Simulation summary

1. hexagonal Tl3ClBr2 [P-6m2]: MACE-MPA-0 (machine-learned potential) (remark: without LO-TO splitting) top zone-centre optical mode 165 cm^-1
2. tetragonal La2ScVO6 [P4/mmm]: PET-OMat-S (machine-learned potential) (remark: without LO-TO splitting) top zone-centre optical mode 758 cm^-1